DFT results

Task: estimate the DFT-r2SCAN result for CsKPdH2 (R3m).
Answer: hole mass (harmonic mean over directions) 3.148 m_e

Q: What does DFT-r2SCAN give for TaPd2Pt (P4/mmm) (with the lattice vectors of VPd2Pt)?
A: The lowest optical phonon at the zone centre (negative if imaginary) is 120.4 cm⁻¹.